Within OFR2, cubic MnSi2 in Fm-3m, cubic is found to have a mean atomic volume of 13.8 A^3/atom.

Mg2In in I4/mmm was studied in DFT-PBEsol (remark: without LO-TO splitting), where its top zone-centre optical mode equals 215 cm⁻¹.